Simulation summary

We ran r²SCAN on MgCoSn (P4/nmm) and found that its magnesium electric field gradient (V_zz) is -0.15 ×10²¹ V/m², its electric field gradient asymmetry η at the magnesium nucleus is 0.08, its abs(C_Q) for Mg is 0.723 MHz, its frequency of the uppermost Mg NQR line is 0.217 MHz, its cobalt electric field gradient (V_zz) is 2.24 ×10²¹ V/m² and its electric field gradient asymmetry η at the cobalt nucleus is 0.23.